With LDA, we obtain for SrMgZn2 (space group R-3m) a density of electronic states g(E) within roughly 0.2 eV on either side of the Fermi level of 0.596 states/eV per atom and an average v_F of 5.304 10⁵ m/s. Calculations on Mg4Ag2Au4InHg (space group P2/m) with rev-vdW-DF2 yield a calculated E_gap of 0.0 eV. With GGA-PBEsol, we obtain for Ni substituting for Fe in Sr2FeGa3 (space group P63/mmc) (1 in 6) (remark: not the ground state) a density of electronic states g(E) within roughly 0.4 eV on either side of the Fermi level of 0.672 states/eV per atom, a degree of spin polarisation around E_F of -29.93 %, a total magnetization of the cell of 9.352 μ_B and a highest spin magnetic moment among all atomic sites of 2.210 μ_B. With HSE12s, we obtain for Sc4Bi4TeSe3 (space group I4mm) a calculated E_gap of 0.0 eV. Calculations on PtNi6Zn2 (space group C2/m) with MACE-MPA-0 (machine-learned potential) yield a formation enthalpy of -0.1 eV per atom. Calculations on As substituting for V in L10 VIr (space group P4/mmm) (1 in 16) with r²SCAN yield a substitutional energy of 1.1 eV. With rVV10, we obtain for HfVSe4 (space group P21/m) a volume per atom of 23 Å³ per atom. With BEEF-vdW, we obtain for KU2Se6 (space group Immm) a density of electronic states g(E) within roughly 0.4 eV on either side of the Fermi level of 0.968 states/eV per atom, a degree of spin polarisation around E_F of 88.66 % and a highest spin magnetic moment among all atomic sites of 1.929 μ_B. Calculations on the H_i⁰ defect in SrCu2GeS4 (space group P3221) (24-atom cell, from the pure elements) with GGA-PBEsol (remark: doubtful) yield a formation energy E_f of 1.0 eV. With GGA-PBEsol, we obtain for O substituting for B in AlB2-type ScB2 (space group P6/mmm) (1 in 16) a density of electronic states g(E) within roughly 0.4 eV on either side of the Fermi level of 0.264 states/eV per atom. With HSE06, we obtain for the Sb_Sn defect in ZnIn2SnO6 (space group R3) (1 in 7) (remark: doubtful: it includes the strain energy of another functional's geometry) a substitutional energy of 1.5 eV. Calculations on the La_i⁰ defect in La2Ni4P3 (space group I-4m2) (36-atom cell) with r²SCAN yield a maximum host-atom displacement of 1.498 Å.